Calculated properties

When an O atom (bonded to 1 Ga and 2 Zn; to 1 In, 1 Ga and 2 Zn without the defect; 2.70 Å from the defect) at interstitial H (charge -1; as a hydroxyl; nearest metals Ga at 2.5 Å, Ga at 2.6 Å, Zn at 2.6 Å, Ga at 2.8 Å and Zn at 2.9 Å) in melt-quenched amorphous InGaZnO4 (quench rate 270 K/ps) is calculated with r2SCAN (remark: not checked against measurements; a learned potential made the glass; it may ionize in a larger cell; metals trap two of the electrons, and in HSE06 such forms are almost never as stable as charge +1; without the cell's charged background, about 0.2 eV higher per unit of positive charge; with the core hole its sign may differ), the initial-state O 1s core-level binding energy shift relative to the O average in the defect-free film is 0.25 eV and the defect-induced initial-state shift in the O 1s binding energy of the same atom is -0.12 eV.